RPBE//rev-vdW-DF2 run on dissociation of adsorbed MoOCl₄ into adsorbed MoCl₄ and O on CH₃-precovered Mo(321) (7.2 CH₃ per nm²), A = 1.11 nm² (remark: the layer rearranges into a higher form than its reference, and a lower one may exist; the barrier may be too high, as the path starts above the reactants' lowest state; the search may have missed a lower arrangement of the layer; the reactant is unbound in this method, so this means little) finished: forward barrier E_a,fwd, referenced to the adsorbed reactant = 1.40 eV